Calculated properties

CsHO (#36) | r2SCAN+D3(BJ) | atomic volume 18 Å³/atom
Cs2KOI (P4/mmm) | r2SCAN+D4 | atomic volume 37 Å³/atom
InNi$_2$Si$_2$ (#139), on the lattice of MgNi2Si2 | HSE06 | calculated band gap E$_g$ 0.0 eV
MgCdSe$_2$ (#115), -0.75% biaxial strain in the (100) plane | PET-OMat-S (machine-learned potential) | atomic volume 28 Å³/atom